compound  symmetry  system  method  remark  result
clean (111) facet of Cu  -  reaction Ru(tmm)(CO)3 → Ru(tmm)(CO)2* + CO* (Ru(tmm)(CO)3 = tricarbonyl(trimethylenemethane)ruthenium) at a full inhibitor layer of 1,3-dimethylimidazol-2-ylidene (bound by IMe → C5H7N2* + ½ H2; 3.4 per nm²), less one molecule per cell,, cell footprint 1.48 nm²  r2SCAN+rVV10  the inhibitors move aside, over an unknown barrier  net Bader charge of the reacting Ru atom at the TS 0.70 e; net Bader charge of the reacting C atom at the TS 0.68 e
gaseous HfF2(NMe2)  -  name: (dimethylamido)difluorohafnium  r2SCAN-D4//ωB97X-D3(BJ)  not checked against measurements  vertical IE 7.14 eV; adiabatic ionization energy 6.87 eV; VEA 0.55 eV; electron affinity E(optimized neutral) − E(optimized anion) 0.56 eV; vertical electron detachment energy of the anion 0.63 eV
orthorhombic titanium disilicide (TiSi2)  Fddd  B bound to the Si vacancy, B coordination: 3 Si + 3 Ti, vacancy E_f included, reference states: α-B (rhombohedral) and pure Si  r²SCAN  not checked against measurements  solution energy without ZPE correction 1.79 eV
InAl7N8  Cm  As on N's site, an ordered alloy, on the 2a site with 4 Al neighbours at a mean 1.94 Å  r²SCAN  the spin is unsure  number of unpaired electrons (q = +6) 0.0; number of unpaired electrons (q = +1) 1; number of unpaired electrons (q = 0) 0.0; As local moment for q = +1 (PAW sphere) 0.30 μ_B
bixbyite indium(III) oxide  Ia-3  Ag(i) migration, path: the lowest for long-range travel, charge +1  GGA-PBEsol  not checked against measurements  migration energy barrier 1.11 eV; ΔVm (> 0 if the migration barrier rises under compression) 4.0 Å³; strain derivative of the migration barrier for biaxial strain in the (001) plane (tensile positive), minimum over orientations -80 meV/%; highest slope of migration energy vs. tensile biaxial strain in the (001) plane among hop orientations 5 meV/%; minimum strain derivative of the migration barrier over orientations, uniaxial stress along [110] (tensile strain positive) -31 meV/%; maximum strain derivative of the migration barrier over orientations, uniaxial stress along [110] (tensile strain positive) 35 meV/%
one Pd atom on suspended single-layer 1H-MoSe2 with a vacancy cluster of one Mo plus three nearest-neighbour Se atoms, cut from the top face  -  -  HSE06+rVV10 on r2SCAN+rVV10 geometries  not checked against measurements; leaving the opening costs more  penetration barrier from above, relative to the landing site 0.55 eV
surface reaction Ti(NH)I_ads → TiI_ads + NH_ads at the N/Ti-terminated (100) surface of TiN  -  -  RPBE//rev-vdW-DF2  -  energy barrier for the surface reaction from the adsorbed initial state 2.44 eV
otherwise H-covered Si(001)-2×1  -  reaction AsH3(g) → AsH2* + H* (dissociative adsorption) at the two atoms of one dimer (bare Si and bare Si), 2.36 nm² cell  r2SCAN+rVV10  this method missed its lab check on barriers  activation energy from the adsorbed state 0.47 eV; ΔE‡ measured from the infinitely separated reactants -0.34 eV; barrier for the reverse reaction 2.30 eV
a-Si3N4 with an areal density of 4.3 per nm² for NH2 and 4.3 per nm² for NH  -  reaction N-H* + Ge2H6 → N-GeH3* + GeH4, 1.16 nm² supercell, gas pressure 10 Pa  transition-state theory on ωB97M-V//r2SCAN+rVV10  not checked against measurements; its edge-sharing tetrahedra may be unusually reactive; one patch of a glass that a learned potential made; the slab has a lower form  Ea,des of the gaseous product at 250 °C (Arrhenius) 0.26 eV; lg(k_des/s⁻¹) for gaseous product desorption, T = 250 °C 11.9
a-Al2O3 functionalized with OH at 7.2 groups/nm²  -  O atom (bonded to H and S; donating an H bond to O) of intact adsorbed MeSO3H, at a coverage of 0.90/nm²  r2SCAN on r2SCAN+rVV10 geometries  one small patch, and a learned potential made the glass; the surface is metastable, as it has a lower form; at best metastable, as a reacted form is lower  net Bader charge of the oxygen atom in the ground state -1.33 e; q_Bader(O) with the core hole (hole charge included) -0.75 e; Bader electrons gained by the adsorbate upon core-hole creation (overestimates the charge transfer) 0.12
interstitial H in amorphous In-Zn oxide (In:Zn = 1:1)  -  162-atom sample no. 2, Fermi level at the conduction band minimum, against ½H2  HSE06 (relaxed in HSE06)  a learned potential made the glass; not checked against measurements; the trap may ionise in a larger cell; includes a lasting rearrangement of the glass  defect formation energy at the lowest-energy site (q = -1, OH beside two trapped electrons) -0.03 eV
clean W(110) vs. a-Si3N4 bearing 4.3 NH2/nm² and 4.3 NH/nm²  -  initial uptake of HfI4 after the inhibitor trimethoxy(propyl)silane (100 Pa; a full layer wherever it stays), precursor partial pressure 10 Pa  transition-state theory on rev-vdW-DF2//r2SCAN+rVV10 (no better than guessing on published processes)  this method missed its lab check on sticking probabilities; first steps on ideal surfaces, not a film's selectivity; one patch of a glass that a learned potential made; the limits are for a further step that takes 1 s or no time; the slab has a lower form; this approach missed its lab check on selectivity  lower bound on log10 of the ratio of uptake rates, W(110) to Si3N4, at 150 °C -7.7; maximum log10 ratio of uptake rates, W(110) over Si3N4, at 150 °C (upper bound) -3.7
isolated neutral H–Si atom pair  -  vs. Ecm, classical scattering on the repulsive part of V(r), lowest state found  scalar-relativistic ωB97M-V  not checked against measurements  momentum-transfer cross section at 100 eV 0.697 Å²; momentum-transfer cross section at 300 eV 0.247 Å²; momentum-transfer cross section at 1000 eV 0.0683 Å²
monoclinic hafnia  -  C(i) defect, in the q = +2 charge state  r²SCAN  such values missed their lab check  initial-state O 1s ΔBE referenced to the defect-free host (1 atom, distance to defect center 1.3 Å, algebraic minimum over 2 nonequivalent sites at that distance) 3.06 eV; initial-state ΔEB(O 1s) w.r.t. perfect crystal (one atom at r = 1.3 Å from defect center, higher-valued of 2 site types at this r) 3.22 eV; initial-state O 1s core-level shift ΔEB with respect to the perfect crystal for the atom at 2.4 Å from the defect centre 0.32 eV; initial-state O 1s ΔBE referenced to the defect-free host (1 atom, distance to defect center 2.5 Å, algebraic minimum over 2 nonequivalent sites at that distance) 0.20 eV; initial-state ΔEB(O 1s) w.r.t. perfect crystal (one atom at r = 2.5 Å from defect center, higher-valued of 2 site types at this r) 0.39 eV; initial-state O 1s core-level shift ΔEB with respect to the perfect crystal for the atom at 2.7 Å from the defect centre 0.53 eV
wurtzite beryllium oxide  P6_3mc  B(O) defect, atoms exchanged with reservoirs of the pure elements  rev-vdW-DF2 with HSE06 band edges  not checked against measurements  formation energy for EF in the middle of the band gap 12.32 eV; defect charge state q (EF at midgap) 0.00 e
amorphous Ga-Zn oxide (Ga:Zn = 1:2)  -  O atom (bonded to 2 Ga and 2 Zn; 3.39 Å from the defect) (the higher in coupling of 2 such) at an O vacancy holding one H (charge -1; as H on metal; the missing O was bonded to 2 Ga and 1 Zn; nearest metals Ga at 1.6 Å, Ga at 1.7 Å, Zn at 2.1 Å, Zn at 2.6 Å and Zn at 3.5 Å)  HSE06 on r2SCAN geometries  such values missed their lab check; a learned potential made the glass; metals trap two of the electrons, and in HSE06 such forms are almost never as stable as charge +1  ¹⁷O quadrupolar coupling constant C_Q 2.98 MHz
Ge(100)-(2×1), with one OH and one H on each dimer, and every OH on the same side of the row  -  band of the N-C stretch of CH3 bonded to N (mixed with the C-C stretch of CH3 bonded to C; skeletal bend at Hf bonded to three N and O; the lower in wavenumber of 2 such; one mode per cell) at the reacting site after the step O-H* + Hf(NEtMe)4 → O-Hf(NEtMe)3* + HNEtMe, 1.3 nm² cell  r2SCAN+rVV10  the product may have lower forms  average length of the stretching bonds 1.453 Å; bond-projected interatomic force constant in Cartesian coordinates 19.2 eV/Å²; relative weight of the specified vibration in the band 34 %
amorphous SiO2 with 4.1 OH per 100 Å² of surface  -  reaction O-H* + Mo(cht)(CO)3 → O-Mo(CO)3(cht·H)* (Mo(cht)(CO)3 = tricarbonyl(cycloheptatriene)molybdenum) at a full inhibitor layer of butylphosphonic acid (bound by BuPO3H2 + OH* → PC4H10O3* + H2O; 3.4 per nm²), 1.45 nm² supercell, gas pressure 10 Pa  transition-state theory on ωB97M-V//r2SCAN+rVV10  not checked against measurements; an unconfirmed saddle; one patch of a glass that a learned potential made; the product can fall back, so it assumes a further step that takes 1 s; the slab has a lower form; with estimated vibrations  lg(r_net / s⁻¹) per site, competing pathways excluded, T = 150 °C -28.2; lg(r_net / s⁻¹) per site, competing pathways excluded, T = 250 °C -24.2; lg(r_net / s⁻¹) per site, competing pathways excluded, T = 350 °C -22.6
monoclinic IGZO (InGaZnO4)  P2/m  (N(O)–V(Zn)) defect complex, Ga/Zn order: rows, net charge: -2, spin: 1/2, site: O, neighbors: 2 Ga + 2 Zn (avg. 2.03 Å), symmetry: ~Cs  DD-PBE0 on HSE06 geometries  -  combined contribution of all gallium atoms to the net spin magnetisation -0.01 electrons; combined contribution of all indium atoms to the net spin magnetisation 0.00 electrons; combined contribution of all nitrogen atoms to the net spin magnetisation 0.91 electrons; combined contribution of all oxygen atoms to the net spin magnetisation 0.10 electrons; combined contribution of all zinc atoms to the net spin magnetisation 0.00 electrons
w-aluminum nitride  -  Au(Al) defect, charge state +1, 3 unpaired electrons, free-carrier scattering neglected, directionally averaged  HSE06 (partly with r2SCAN force constants) + T-matrix and Boltzmann transport  the same calculation in r2SCAN missed its lab check on dopants that give free carriers; the defect's scattering is probably a little low; leaves out scattering by the defect's spin or reorientation; from a small supercell, whose images affect the defect strongly  phonon thermal conductivity at 300 K and a defect density of 1 × 10¹⁷ cm⁻³ 336 W/mK; κL at 300 K with 1 × 10¹⁸ defects/cm³ 317 W/mK; lattice thermal conductivity at 300 K for a defect concentration of 1 × 10¹⁹ cm⁻³ 253 W/mK; lattice thermal conductivity (LTC) with 1 × 10^20 defects/cm^3 at T = 300 K 114 W/mK; lattice thermal conductivity κL (300 K, 1e21 defects/cm³) 26.2 W/mK
substitutional Cl on the Al site at the Σ5(310)[001] symmetric tilt grain boundary of CsCl-type NiAl  -  with 1.29 solute atoms per square nanometre  PBEsol + Landauer transport  the same calculation in r2SCAN missed its lab check on pure metals' clean boundaries; may not be converged  ΔRA relative to the clean boundary 0.181 fΩ m²; resistance-area product 0.737 fΩ m²; mean reflection coefficient for electrons 42.6 %; Landauer–Büttiker conductance per unit area 0.5777 ×10¹⁵ S/m²
isolated neutral Ge–Os atom pair  -  lowest-lying state found, measured from the free-atom dissociation limit  scalar-relativistic MP2  not checked against measurements  pair interaction energy at an interatomic distance of 0.9 Å 290.4 eV
surface reaction CCCCC_ads → CCC_ads + C2_ads at the Al/Rh-terminated (110) surface of RhAl  -  -  optB88-vdW//rev-vdW-DF2  not checked against measurements  reaction energy for separately adsorbed reactants and products 0.40 eV
gas-phase DEA channel Sc(OH)3 + e⁻ → Sc(OH)2 + OH⁻  -  -  B2GP-PLYP-D3(BJ)//ωB97X-D3(BJ)  not checked against measurements  0 K thermochemical threshold energy 3.71 eV